Formula & System & Theory & Remark & Quadrupole coupling C_Q of ¹¹⁵In [MHz] \\
\hline
low-density amorphous InGaZnO$_4$ (5.53 g/cm³) & In atom (bonded to 6 O at 2.10 to 2.35 Å), defect-free, quenched sample 1 & HSE06 on r2SCAN geometries & such values missed their lab check, which had only other elements; a learned potential made the glass & 244 \\